bcc Pu | HSE06 (remark: not the ground state) | net moment 5.95 μB per atom
orthorhombic CoPt₂Cu₃ (space group Pmmm) | HSE06 | net moment 0.45 μB per atom
rhombohedral Y₃MoS₆ (space group R3̄) | r²SCAN (remark: not the ground state; doubtful: a missing or small moment may come from starting with too little spin, or none) | net moment 0.00 μB per atom
cubic Ti₂Pt₆B (space group Fm3̄m) | LDA | net moment 0.27 μB per atom
tetragonal MgRhCo₂C (space group P4/mmm) | HSE06 | net moment 0.54 μB per atom
orthorhombic TaNb₂Cr₂N₅ (space group Imm2) | HISS | net moment 0.49 μB per atom
rhombohedral ScCu₂TaO₆ (space group R3) | AM05 (remark: doubtful) | net moment 0.19 μB per atom
tetragonal Pt₅Ni₄Cu (space group P4/mmm) | r2SCAN+rVV10 | net moment 0.53 μB per atom
L12 FePd₃ (space group Pm3̄m), spins ferromagnetic | WC | net moment 1.07 μB per atom [experiment: FePd3 (Cu3Au type, Pm-3m): saturation moment per atom 1.09 μB (0 K, ordered state)]
FeRhNi4 (space group Amm2), +2% biaxial strain in the (001) plane, other dimensions held | PBEsol | net moment 1.05 μB per atom
ZrNbMn2Ge2 (space group P4mm), on the lattice of ZrNbV2Ge2 | r²SCAN | net moment 0.84 μB per atom
orthorhombic NbCr₂Rh₃ (space group Pmma) | PBE | net moment 0.00 μB per atom
trigonal BaRuSbO₆ (space group P312) | HSE12s | net moment 0.33 μB per atom
tetragonal Gd₃ZrO (space group P4̄m2) | HSEsol | net moment 0.00 μB per atom
cubic RaSrCaFeS₆ (space group F4̄3m), spins alternating (001) planes | HSE03 | net moment 0.00 μB per atom
tetragonal NpPd₅Al₂ (space group I4/mmm) | MVS (remark: not the ground state) | net moment 0.45 μB per atom
ZrCo3 (space group Pm-3m), on the lattice of ZrIr3 | LDA | net moment 0.67 μB per atom
EuZnGa2 (space group Cmcm) | mBEEF | net moment 1.80 μB per atom
trigonal BaScCoO₆ (space group P312), on the lattice of BaScIrO6 | BLYP | net moment 0.44 μB per atom
C4H12Br4FeAs (space group F-43m), +1.5% shear strain between [001] and [110] | revPBE0 | net moment 0.23 μB per atom
TaV2MoO6 (space group R3), +1.6% biaxial strain in the (0001) plane, other dimensions held | PBEsol+U (remark: doubtful: the cells may differ in a second way, such as a distortion that only some of them made, so their differences needn't come from the stated change) | net moment 0.50 μB per atom
trigonal Co₄Pd₃Ni₃ (space group P3m1), +2% uniaxial strain along [11-20] | PBEsol | net moment 1.00 μB per atom
rhombohedral LiFeSn₂O₆ (space group R3), spins up-up-down | DSH | net moment 0.17 μB per atom
rhombohedral CaCu₃SiGe₃O₁₂ (space group R3̄) | rSCAN | net moment 0.15 μB per atom